crystal; case; functional; remark; switching barrier [meV per 8-atom cell]
an NbOI2-type monolayer of NbOBr2; at +4% strain along the metal-oxygen chain axis with the other axis held, uniform polarization reversal at fixed lattice; HSE06 on r²SCAN+rVV10 geometries; "not checked against measurements; not at this method's own saddle"; 241.99